First-principles data

With one-shot HSE06 on r²SCAN+rVV10 orbitals and geometries, we obtain for a free-standing (100) slab of monoclinic (P21/c) ZrO$_2$ with 6 cation layers (+3% equibiaxial strain, adsorbate-free) (remark: this method missed its lab check; the k-mesh can miss a band edge) an ionisation energy from the bulk band edge (mean of both faces) of 8.49 eV. With HSE06 on r²SCAN+rVV10 geometries, we obtain for a free-standing (110) slab of monoclinic (P21/c) HfO$_2$ with 3 cation layers (no adsorbates) (remark: this method missed its lab check; it may have no barrier to the lower form; only metastable; the k-mesh can miss a band edge) a depth of the bulk valence band maximum below the higher of the two surface vacuum levels of 6.80 eV and an IE from the bulk valence band edge (lower-E$_{vac}$ face) of 6.68 eV. With r²SCAN+rVV10, we obtain for an unsupported (100) nanosheet comprising 6 cationic layers of antipolar Pbca-Hf$_{0.5}$Zr$_{0.5}$O$_2$ (Miller indices referred to a 10.0 × 5.2 × 5.1 Å cell, alternating Hf and Zr planes, 4 H$_2$O adsorbed per 27 Å² cell on each surface) (remark: the same calculation in HSE06 missed its lab check; some molecules are loosely bound and turn easily; sensitive to the arrangement of H; the k-mesh can miss a band edge) an ionisation energy from the bulk band edge (mean of both faces) of 7.94 eV.